Simulation summary

r²SCAN+rVV10 predicts that P [No. 64] (black-phosphorus-type structure, axes a < c < b, in shear on (010) along [101], other stresses relaxed) has a separation of the neighboring phosphorus atoms pulled apart most when sheared to 14% strain of 2.250 Å, a separation of the neighboring phosphorus atoms pulled apart most when sheared to 15.8% strain of 2.250 Å and a separation of the neighboring phosphorus atoms pulled apart most when sheared to 17.5% strain of 2.251 Å.